First-principles data

Be1 Ir2 V1 [Fm3̄m] / r²SCAN / atomic volume: 12.5 Å³/atom